Simulation summary

With SevenNet-l3i5 (machine-learned potential), we obtain for rhombohedral cesium germanium chloride (R3m) (+1.5% biaxial strain in the (0001) plane, other dimensions held) a strain energy of 0.985 meV atom⁻¹ and a mean in-plane stress σ∥ (positive = tensile) of 0.299 GPa. With PBEsol, we obtain for SnSiGe2 (P3m1) (+0.75% biaxial strain in the (0001) plane) a strain energy of 1.179 meV atom⁻¹ and a mean in-plane stress σ∥ (positive = tensile) of 1.131 GPa. With SevenNet-l3i5 (machine-learned potential), we obtain for ScPb2TaO6 (Amm2) (+1.2% biaxial strain in the (010) plane) a strain energy of 2.518 meV atom⁻¹ and a mean in-plane stress σ∥ (positive = tensile) of 2.315 GPa. Calculations on Ga7P3Sb4 (R3m) (+1% uniaxial strain along [0001]) with BLYP+D3(BJ) yield a strain energy of 0.892 meV atom⁻¹ and a tension-positive uniaxial stress of 1.112 GPa. With SevenNet-l3i5 (machine-learned potential), we obtain for Si4GeC3 (P-43m) (+0.5% uniaxial strain along [111]) a strain energy of 0.229 meV atom⁻¹ and a tension-positive uniaxial stress of 1.151 GPa. Calculations on Ti3V2Si3 (P6_3/mcm) (-1% biaxial strain in the (10-10) plane) with PET-OMAD-S (machine-learned potential) yield a strain energy of 2.714 meV atom⁻¹ and a mean in-plane stress σ∥ (positive = tensile) of -3.110 GPa. With PBE+D3(BJ), we obtain for HfPtS4 (P2/m) (+1.5% biaxial strain in the (100) plane) a strain energy of 3.748 meV atom⁻¹ and a mean in-plane stress σ∥ (positive = tensile) of 2.117 GPa. Calculations on Hf2ZrNbO8 (Pmm2) (+2.4% uniaxial strain along [001], other dimensions held) with MACE-MPA-0 (machine-learned potential) yield a strain energy of 5.777 meV atom⁻¹ and a tension-positive uniaxial stress of 6.439 GPa. Calculations on Mg2Zn3O5 (R3m) (-2% biaxial strain in the (10-10) plane) with rigid-ion Morse (force field) yield a strain energy of 4.890 meV atom⁻¹ and a mean in-plane stress σ∥ (positive = tensile) of -3.263 GPa. Calculations on Ir2B3 (C2/m) (-1.5% uniaxial strain along [001]) with PET-OMAD-S (machine-learned potential) yield a strain energy of 2.003 meV atom⁻¹ and a tension-positive uniaxial stress of -4.304 GPa. Calculations on B5AlN6 (R3) (+2% uniaxial strain along [0001]) with GFN1-xTB (tight binding) yield a strain energy of 5.194 meV atom⁻¹ and a tension-positive uniaxial stress of 12.05 GPa. Calculations on cubic spinel zinc indate (-2.4% uniaxial strain along [001]) with PBE yield a strain energy of 2.989 meV atom⁻¹ and a tension-positive uniaxial stress of -2.826 GPa. With GFN1-xTB (tight binding), we obtain for CoNiSi4 (P4/mmm) (+1.5% biaxial strain in the (001) plane, other dimensions held) a strain energy of 5.191 meV atom⁻¹ and a mean in-plane stress σ∥ (positive = tensile) of 3.708 GPa. Calculations on CePdGa6 (P4/mmm) (-3% biaxial strain in the (100) plane, other dimensions held) with SevenNet-0 (machine-learned potential) yield a strain energy of 18.85 meV atom⁻¹ and a mean in-plane stress σ∥ (positive = tensile) of -5.692 GPa. Calculations on Mg2ZrTiS6 (R3) (-2% uniaxial strain along [11-20]) with PBE yield a strain energy of 2.267 meV atom⁻¹ and a tension-positive uniaxial stress of -1.773 GPa. Calculations on a 2D sheet of In6TeSSe4 (+3.2% uniaxial strain in its plane, at right angles to a shortest lattice vector) with r2SCAN yield a strain energy of 5.647 meV atom⁻¹ and a σ2D (uniaxial, tensile positive) of 1.599 N/m.